DFT results

compound	space group	system	functional	remark	result
[Zr(C7H5O2)(OH)3(H2O)2] (solvent: water)	-	distorted octahedral, singlet, ligand bound by 1 carboxyl O; ligand, in any protonation state: benzoate	B3LYP-D4/C-PCM with no outer waters	-	r(O–H) for the most positive H 0.971 Å; vibrational zero-point energy 495.5 kJ/mol; coordination number of Zr 6
Al(CH3)2Cl on Al-terminated Ni2Al3(10-11)	-	-	r2SCAN+rVV10//rev-vdW-DF2	the same calculation in rev-vdW-DF2 missed its lab check on binding energies	harmonic-oscillator adsorption free energy at 10 Pa, 200 °C -0.46 eV; harmonic-oscillator adsorption free energy at 10 Pa, 300 °C -0.19 eV; harmonic-oscillator adsorption free energy at 10 Pa, 400 °C 0.09 eV
adsorbate-free Cu(100)	-	Cl atom (bonded to 4 Cu of the surface) of reacted SiHCl3 (split into Cl2HSi (on Cu) and Cl (on Cu)), θ = 0.99 nm⁻²	RPBE ΔSCF on r2SCAN+rVV10 geometries	not checked against measurements; other products may be lower	Cl 2p3/2 binding energy shift relative to Cl bonded to Si in gas-phase SiHCl3 (work function of the adsorbate-free surface added) -3.47 eV
AlSb	F-43m	O on Sb's site, charge +1, O relaxed off the site	DFT-PBEsol	-	O–Al distance for the 2 nearest Al atoms among the neighbors of O and of its initial site 1.75 Å; O–Al stretching force constant for the 2 nearest Al atoms among the neighbors of O and of its initial site 16.1 eV/Å²; O–Al distance (3rd to 4th nearest Al among the neighbors of O and of its initial site) 3.80 Å; radial force constant for the 3rd to 4th shortest O–Al contacts (counting Al atoms neighbouring O or its unrelaxed site) -0.5 eV/Å²
gallium(III) nitride	-	Zn–Li defect pair (Zn(Ga)–Li(Ga)), total magnetic moment 1 μB for q = -2 and 0 μB for q = -3	DD-r2SCAN	the pair isn't bound at some charges; from an extrapolated curve; such barriers missed their lab check, and real ones can be far lower	ΔE_b for hole capture, q = -3 (classical, from potential energy curves along the configuration coordinate) 1.49 eV
layered hexagonal phase of ZnS with a magnesium cation fraction of 8.33%, constrained to stay flat	-	fully relaxed Zn44Mg4S48 supercell, one special quasi-random structure	r2SCAN+rVV10	not checked against measurements	E − E_wz 323.6 meV per formula unit
Co at the coincidence interface of Ir(111) with Ti(0001)	-	most stable site, one solute atom per 1.02 nm², matched at 16:13 surface cells, rotated by 13.9°, Ti strained by 2.7% and 2.7%	DFT-r2SCAN	an idealized interface, with no sites tried inside the Ti; the interface's composition is only metastable; a lower structure may exist	minimum Co-Ir distance from the solute 2.63 Å; Bader charge of the cobalt solute 0.57 e; Hirshfeld magnetic moment of the Co solute 1.89 μB; Voronoi volume V_V of solute Co 13.8 Å³
4H-silicon carbide	P63mc	substitutional Fe impurity at the Si site (Fe(Si)), Si(h) site, total magnetization 4 μ_B (q = 0) and 5 μ_B (q = -1)	DFT-r2SCAN	this method missed its lab check	acceptor ionization energy (0/−) 0.84 eV; transition level ε(0/−) measured down from the CBM 1.77 eV
short-circuited WSi2(110)/wurtzite AlN(0001)/WSi2(110) capacitor	-	8 cation planes thick, tetragonal WSi2 strained to fit the film, abrupt single-domain model, polarized from bottom to top, with one N vacancy in the outermost layer at the top interface, one per 75 Å², neutral cell, planes counted from the interface that the polarization points away from	r2SCAN+rVV10	not checked against measurements; an electrode reconstructed	mean Bader charge per cation in cation plane 7 2.32 e; mean Bader charge per cation in cation plane 8 2.10 e
third intermediate in the aqueous cleavage of the Ge-O bond of Ge(OH)3-OH by water	-	3 further explicit waters, in pure water, associative path; at this point: adduct	ωB97M-V/SMD//B3LYP-D4	-	Wiberg bond order (WBO) of the germanium–oxygen bond to the leaving group 0.29; IAO-derived charge of the germanium center 1.74 e; IAO partial charge of the leaving oxygen atom -0.72 e
bare Ir(111) substrate	-	ordered monolayer of the alkyne C10H18 (R-C≡CH → RCC* + ½ H2, R = octyl), molecular coverage 4.49 nm⁻², 2 per periodic cell	BEEF-vdW on rev-vdW-DF2 geometries	not checked against measurements; a thicker slab probably binds a little more strongly	energy change per molecule on reaction of the gas with the uncoated surface (negative if energy is released) -1.66 eV
Aurivillius-phase SBT	Cmc21	substitutional Mo impurity at the Ta site (Mo(Ta)), chemical potentials referenced to the elemental phases	rev-vdW-DF2 with HSE06 band edges	not checked against measurements	defect formation energy E^f for a mid-gap Fermi level 2.70 eV; most stable charge state with the Fermi level at midgap 1 e
EtOH adsorbed on bare tetragonal SrTiO3(001), TiO2-ended	-	molecularly adsorbed at 0.83 per nm²	rev-vdW-DF2//r2SCAN+rVV10	the real surface's reconstruction is left out	E_ads (negative for stable adsorption) -1.07 eV
fluorinated α-Al2O3 (0001) surface with an F coverage of 10.2 nm⁻²	-	ligand transfer F* + Al(CH3)3 → CH3* + AlF(CH3)2, which hands CH3 to a top Al atom (originally bonded to 2 O and 2 F; already with 1 CH3 in place of as many F), 1.37 nm² surface cell	r2SCAN+rVV10	not checked against measurements; the ligand ends on another atom; the starting surface has a lower form	overall reaction energy, separated reactants to separated products -0.39 eV
zirconium disilicide	Cmcm	substitutional Y impurity at the Zr site (Y(Zr))	optB86b-vdW on r2SCAN geometries	not checked against measurements	Y impurity formation energy, referenced to bulk Y and bulk Zr 0.38 eV
diffusion of the substitutional P–Al-vacancy pair along the Σ3 (111)[1-10] STGB of CsCl-type RhAl	-	-	RPBE	not checked against measurements	diffusion barrier along [1-10] 1.46 eV; diffusion barrier along [11-2] 1.46 eV; excess migration barrier over bulk for the easiest direction -0.67 eV; migration barrier in the easiest direction minus the bulk's, plus the segregation energy -2.32 eV
rutile GeO2	P42/mnm	Cd on Ge's site, charge 0, spin 1, about D2h symmetry, nucleus: O with 2 Ge at 1.84 Å and 1 Cd at 2.04 Å, 2.04 Å from the atom with the most spin, mean of 2 alike	DFT-HSE06	-	p contribution to the site's PAW-sphere spin magnetisation 0.183 electrons
m-ZrO2 (001) slab in vacuum (P21/c, 6 cation layers)	-	(2×1) surface supercell, unpassivated, 1 Zn_Zr + 1 V_O per 54 Å², dopants in the central layers	r2SCAN+rVV10	not checked against measurements; the doped film is only metastable	energy of solution with wurtzite ZnO as reactant and monoclinic ZrO2 as product 1.607 eV per Zn; doping-induced change in vacuum-level offset (absolute value) 0.22 eV
interstitial oxygen in amorphous indium zinc oxide (In:Zn = 5:1)	-	site where the defect resides as a peroxide in charge state 0, first O coordinated by Zn (2.02 Å), Zn (2.04 Å), In (2.26 Å), second O by In (2.14 Å), In (2.15 Å)	DFT-r2SCAN	a learned potential made the glass; not checked against measurements, and a related check on crystals missed; a single hole may be bound too weakly; one site in one model; includes a lasting rearrangement of the glass; in a larger cell the conduction band may take its electrons	transition level ε(−/2−) measured down from the CBM -0.02 eV; transition level ε(−/2−) measured from the VBM 0.89 eV
Sn/NiSi(010) (single adatom, clean surface, Pnma setting with b shortest)	-	-	r2SCAN+rVV10	probably depends on the cell's size; the thin slab distorts; the surface is metastable, as it has a lower form	adatom–Ni bond length (shortest) at the most stable site 2.60 Å; height above the topmost atom of the clean surface at the most stable adsorption site 1.39 Å; Bader charge at the most stable site 0.40 e; size of the adatom's Hirshfeld spin moment at its lowest-energy binding site 0.00 μB
reaction of the OH⁻ anion with Si(SiH3)2(OH)–GeH3 (model compound for SiGe) that cleaves the Si–Ge linkage in water	-	3 additional explicit water molecules, 1 M etchant, associative mechanism	B3LYP-D4/C-PCM	this method missed its lab check; ωB97M-V's barriers for Ge and SiGe are far above those from measured etch rates	Gibbs free energy rise ΔG (25 °C, between the two barrier-defining points of ωB97M-V) 62.6 kJ/mol
wurtzite Zn0.67Mg0.33O with Si on 4.17% of the cation sites and compensating vacancies on 4.17% of the cation sites	-	stress-free, one quasi-random Zn28Mg16Si2O48 cell, uniform polarization reversal through the layered hexagonal structure	DFT-r2SCAN	not checked against measurements	polarization switching barrier 46.3 meV per formula unit; E_reversed − E_initial (dopants fixed in place) -4.3 meV per formula unit; P_s = ΔP/2 along the c axis 80.2 μC/cm²
reaction Ru(dmbd)(CO)3* → Ru(CH3C(CH2)C(CH2)CH2)(CO)3* + H* on Al-terminated RuAl(100) precovered with 4.3 C2H5 per nm²	-	1.61 nm² cell, dmbd: 2,3-dimethylbutadiene	optB88-vdW//rev-vdW-DF2	the same calculation in rev-vdW-DF2 missed its lab check on clean surfaces' barriers; it binds differently on the clean surface	ΔE_a,app (covered − clean), with gas-phase reference states 1.54 eV
reaction of adsorbed SiH4 with adsorbed I to give adsorbed SiH3 and HI on the Si-terminated hexagonal MoSi2(10-11) surface	-	-	harmonic transition-state theory on optB88-vdW//rev-vdW-DF2	the same calculation in rev-vdW-DF2 missed its lab check on barriers; the surface itself rearranges; only an estimate, as no saddle converged	log10 of the forward rate constant in s⁻¹ at 200 °C, per site at unit coverages -4.5; log10 of the forward rate constant in s⁻¹ at 300 °C, per site at unit coverages -1.8; log10 of the forward rate constant in s⁻¹ at 400 °C, per site at unit coverages 0.1; log10(k_rev/s⁻¹) at 300 °C, per site at unit coverages 5.9
Si-C bond cleavage of SiF3-CH=CH2 by OH⁻ (aq), a model cluster for low-k dielectric films, pristine or plasma-treated	-	3 additional explicit water molecules, 1 M etchant, associative mechanism	ωB97M-V/SMD//B3LYP-D4	this method missed its lab check	free energy of the pre-reaction complex with respect to the isolated reactants at 25 °C 33.7 kJ/mol; relative free energy ΔG of the adduct IM1 at 25 °C (separated reactants taken as zero) -61.7 kJ/mol; ΔG of TS2 vs. separated reactants (Si–O formation, 25 °C) -21.0 kJ/mol; ΔG(IM2) relative to isolated reactants (adduct, T = 25 °C) -22.2 kJ/mol; free-energy level of the third transition state relative to the separated reactants, Si-C bond scission with H transfer, 25 °C 68.3 kJ/mol; relative Gibbs energy of the post-reaction complex (25 °C, separated reactants as zero) -154.9 kJ/mol
HBr adsorbed on the Br-precovered (8.6 nm⁻²), Al/Sc-terminated Al3Sc(111) surface	-	surface cell area 1.16 nm²	rev-vdW-DF2	this method missed its lab check on clean surfaces	adsorption energy (negative values indicate binding) -0.21 eV
Si dangling-bond site (neighbours: two C, one O) near the SiO2-on-3C-SiC(001) interface	-	0.8 Å into the 3C-SiC from interface 1, total charge 0, reaction: Si• + H2 → Si-H + H	RPBE	one path at one site in one model; the products have a lower arrangement; the same calculation in HSE06 missed its lab check	formation energy of the final state from the neutral dangling bond and gas-phase H2 1.88 eV
InAlP2 (P-4m2) with Si on 3.12% of the Al sites (3.4×10²⁰ cm⁻³)	-	ordered alloy, periodic array of neutral dopants, at the undoped r2SCAN lattice, no spin-orbit coupling	TASK on r2SCAN geometries	the same calculation in HSE06 missed its lab check	electron effective mass from the plasma frequency (undoped host, rigid bands, same n) 0.504 m0; unscreened ħω_p (undoped host, rigid bands, same electron concentration) 0.965 eV
ferroelectric orthorhombic hafnia	-	Ti–C defect pair (Ti(Hf)–C(O)), charge -1, spin 1/2, on the O site with 3 Hf at a mean 2.10 Å, about C1 symmetry, nucleus: Ti with 1 C at 1.89 Å and 6 O at 2.07 to 2.38 Å, part of the defect, 1.89 Å from the atom with the most spin	PBEsol on HSE06 geometries	transition-metal guests' couplings missed their lab check; this charge is never the stable one; much of the isotropic part may be the PAW potential's error; the electron may be partly the host's own; the orbital term is left out, and may be large	A_iso(⁴⁷Ti) 2.57 MHz
cobalt	Fm-3m	solute In on the (111) surface, close-packed B step (triangular riser) of the non-reconstructed (332) vicinal face, 11.3 Å terrace width, In line density 1 per 7.3 Å of step	RPBE on rescaled PBEsol geometries	the same calculation in r2SCAN+rVV10 missed its lab check	energy gain on moving from the preferred terrace site to the preferred step site (positive if more stable at the step) 0.33 eV; change in step formation energy per unit length when In moves from a terrace site to a step site -43 meV/Å; log₁₀ of the step/terrace Boltzmann population ratio per site at 25 °C (lowest-energy site of each, dilute limit) 5.5; log₁₀ of the step/terrace Boltzmann population ratio per site at 200 °C (lowest-energy site of each, dilute limit) 3.5; log₁₀ of the step/terrace Boltzmann population ratio per site at 400 °C (lowest-energy site of each, dilute limit) 2.5
TaN(001)–amorphous Al2O3–TaN(001) junction with O added at an areal density of 4.8 nm⁻²	-	Al atom (bonded to 5 O at 1.75 to 1.99 Å; bonded to the added O; 3.8 Å into the amorphous Al2O3 from the electrode's outer plane) at interstitial O (2.0 Å into the amorphous Al2O3 from the electrode's outer plane) in a stack	LAK ΔSCF on r2SCAN geometries	atoms' shifts narrowly missed their lab check; one small model of the interface; the stack has a lower, rebuilt form; includes a wider rearrangement of the stack; atoms move off their sites; the oxide's binding energies are probably too high	Al 2p CEBE (zero at E_F, scale calibrated to one measured line) 74.72 eV
supported gold cluster of 5 atoms on uncovered CoSi2(111) (Si-Co-Si trilayer-terminated)	-	most stable of the structures adsorbed flat	r2SCAN+rVV10	-	shortest Au-Au internuclear distance in the cluster 2.72 Å; shortest adsorbate–Si(surface) distance 2.47 Å; Q_Bader of the cluster -1.79 e; net Hirshfeld spin moment of the cluster 0.0 μB; adhesion energy relative to the free cluster frozen in its supported geometry (positive = bound) 11.74 eV